DFT results

| Crystal | Space group | expt. | Method | Result |
|---|---|---|---|---|
| triclinic TeSe2 | P-1, triclinic | - | r2SCAN+rVV10 | density ρ 5.57 g/cm^3; cohesive energy 2.63 eV per atom |
| trigonal Pd2BaRa7Te2 | P-3m1, trigonal | - | r2SCAN+rVV10 | density ρ 5.76 g/cm^3; energy relative to the most stable decomposition products 61 meV atom⁻¹; cohesive energy 3.13 eV per atom; electronic DOS g(EF) 0.48 per eV per atom |
| cubic Re2TaTi | Fm-3m, cubic | - | r²SCAN | density ρ 16.02 g/cm^3; energy relative to the most stable decomposition products -9 meV atom⁻¹; cohesive energy 7.35 eV per atom; electronic DOS g(EF) 0.49 per eV per atom |
| tetragonal MgCa2B2N4 | I-42d, tetragonal | - | GGA-PBEsol | density ρ 2.55 g/cm^3; energy relative to the most stable decomposition products 95 meV atom⁻¹ |
| rhombohedral Al4Ni2Li | R-3m, rhombohedral | - | GGA-PBEsol | density ρ 4.10 g/cm^3; electronic DOS g(EF) 0.35 per eV per atom |
| CaYHf2N4 | P2/m | - | r²SCAN | density ρ 8.76 g/cm^3; energy relative to the most stable decomposition products -10 meV atom⁻¹; electronic DOS g(EF) 0.14 per eV per atom |
| Hf4ZrAl3C7 | P3m1 | - | r²SCAN | density ρ 8.77 g/cm^3; energy relative to the most stable decomposition products 87 meV atom⁻¹; cohesive energy 7.07 eV per atom; electronic DOS g(EF) 0.12 per eV per atom |
| Ba3SrNiO5 | P4/nmm | - | r2SCAN+U | density ρ 5.83 g/cm^3; energy relative to the most stable decomposition products 49 meV atom⁻¹ |
| zinc-blende BeS | F-43m, cubic | density = 2.36 g/cm³ (ZnS type), cohesive energy = 200.8 kcal/mol (zincblende) | r²SCAN | density ρ 2.36 g/cm^3; energy relative to the most stable decomposition products -1222 meV atom⁻¹; cohesive energy 4.60 eV per atom |
| tetragonal Be2SeS | P-4m2, tetragonal | - | r²SCAN | density ρ 3.40 g/cm^3; energy relative to the most stable decomposition products 16 meV atom⁻¹; cohesive energy 4.33 eV per atom |
| triclinic CdCu2P8 | P1, triclinic | - | r2SCAN+rVV10 | density ρ 4.02 g/cm^3; energy relative to the most stable decomposition products 24 meV atom⁻¹; cohesive energy 3.59 eV per atom |
| Sc3Zr5N | P3m1 | - | r²SCAN | density ρ 5.19 g/cm^3; energy relative to the most stable decomposition products 75 meV atom⁻¹; cohesive energy 5.45 eV per atom; electronic DOS g(EF) 0.86 per eV per atom |
| CaV2O6 | Cmme | - | r2SCAN+U | density ρ 2.84 g/cm^3 |
| sulvanite-type Cu3VTe4 | P-43m | - | r2SCAN+rVV10 | density ρ 6.25 g/cm^3; energy relative to the most stable decomposition products -28 meV atom⁻¹; cohesive energy 3.69 eV per atom |
| Mg3Bi2Sb2 | R-3m | - | optB86b-vdW | density ρ 5.40 g/cm^3; energy relative to the most stable decomposition products 151 meV atom⁻¹; electronic DOS g(EF) 0.09 per eV per atom |
| rhombohedral SiP3H | R3, rhombohedral | - | r²SCAN | density ρ 2.29 g/cm^3; energy relative to the most stable decomposition products 122 meV atom⁻¹; cohesive energy 3.42 eV per atom |
| La3AlO6 | Cmc21 | - | r²SCAN | density ρ 5.76 g/cm^3; energy relative to the most stable decomposition products 23 meV atom⁻¹; cohesive energy 6.87 eV per atom |
| rhombohedral Tc6Cu3LiTe3S8 | R-3c, rhombohedral | - | r²SCAN | density ρ 5.03 g/cm^3; energy relative to the most stable decomposition products 24 meV atom⁻¹; cohesive energy 4.46 eV per atom |
| Cs7Cu7O12(O2)2 | Cmcm | - | r2SCAN+U | density ρ 3.68 g/cm^3; energy relative to the most stable decomposition products 59 meV atom⁻¹ |
| AcTa2O6 | P4/mmm | - | r2SCAN+rVV10 | density ρ 8.93 g/cm^3; energy relative to the most stable decomposition products 54 meV atom⁻¹; cohesive energy 7.50 eV per atom; electronic DOS g(EF) 0.19 per eV per atom |
| ZnBe4Te5 | I-4m2 | - | r2SCAN+rVV10 | density ρ 5.23 g/cm^3; energy relative to the most stable decomposition products 12 meV atom⁻¹; cohesive energy 3.44 eV per atom |
| tetragonal Ag2SrSiS4 | I-42m, tetragonal | density = 4.379 g/cm³ (tetragonal, X-ray density) | r²SCAN | density ρ 4.35 g/cm^3; energy relative to the most stable decomposition products -13 meV atom⁻¹; cohesive energy 4.02 eV per atom |
| CdZn2I6 | Pc | - | r2SCAN+rVV10 | density ρ 4.37 g/cm^3; energy relative to the most stable decomposition products 30 meV atom⁻¹; cohesive energy 2.15 eV per atom |
| andalusite (Al2SiO5) | - | density = 3.2 g/cm³ (andalusite) | r²SCAN | density ρ 3.15 g/cm^3; energy relative to the most stable decomposition products -4 meV atom⁻¹; cohesive energy 6.45 eV per atom |